{"compound": "interstitial C at the asymmetric 35.4° grain boundary (1 -4 1)/(-11 -4 5) (Σ27) in fcc Ir", "system": "site ranked 18 of 148 from the most stable by a learned potential, 1.06 solute atoms per nm²", "method": "r2SCAN", "min. C-Ir interatomic distance, d_min [Å]": 1.93, "Bader charge on the carbon solute [e]": -0.51, "C solute Voronoi volume [Å³]": 11.1}